First-principles data

U3O8 [Cmmm] / WC / maximum spin magnetic moment on a single atom 0.679 μ_B
orthorhombic Mg4Sn3 [Immm], 1.5 GPa / LDA / DOS near EF (about ±0.2 eV) 0.367 states/eV per atom
monoclinic In3GaAl4SbAs7 [Pm], +3.6% (100) biaxial strain, out-of-plane dimension fixed / r²SCAN / calculated smallest valence-to-conduction band gap at the same k-point 0.201 eV
orthorhombic TiNbRu2Co2 [Imm2], under biaxial strain of +2.25% in the (010) plane / MS-PBEl / DOS near EF (about ±0.2 eV) 1.210 states/eV per atom